Calculations on PbSb2Te4 in R-3m, No. 166 with rev-vdW-DF2 yield a density of 6.85 g/cm³ and an energy above competing phases of 6 meV/atom.
Calculations on manganese oxide (Mn4O7) in P-1, No. 2 with r2SCAN yield a theoretical band gap of 0.89 eV.
Calculations on bismuth magnesium oxide (Bi2MgO5) in Pbca, No. 61 with G₀W₀@r²SCAN yield an electrons' onset of fast impact ionisation by G0W0 of 6.48 eV, a theoretical band gap by G0W0, as the ionisation rates use it of 2.00 eV, a holes' onset of fast impact ionisation by G0W0 of 4.1 eV and a lifetime of electrons 15 eV above the conduction bottom by G0W0 of 1.53 fs.
With r2SCAN, we obtain for ordered Mg0.75Zn0.25Se(010) surface in Pmn21, No. 31 a surface energy of 0.43 J/m2.
With r2SCAN, we obtain for barium yttrium copper selenide (BaYCuSe3) in Cmcm, No. 63 an electron-phonon coupling λ with 0.1 holes per atom in r2SCAN of 0.18, a logarithmic mean energy of the phonons that couple with 0.1 holes per atom in r2SCAN of 10.9 meV, a superconducting temperature by anisotropic theory with 0.1 holes per atom in r2SCAN of 0.0 K and a superconducting temperature with 0.1 holes per atom in r2SCAN of 0.0 K.
Calculations on Tb5Ru2O12 in C2/m with r2SCAN yield a volume of 13.2 Å³/atom.
With r2SCAN, we obtain for Pt2Al3 intermetallic in P-3m1, No. 164 a volume of 15.9 Å³/atom.
Experiment gives BaSnO3 (Pm-3m) a band gap of 3.1 eV (perovskite). With GW (G₀W₀@r²SCAN), we obtain for cubic barium tin oxide in Pm-3m, No. 221 (start: r²SCAN) a theoretical band gap of 2.97 eV.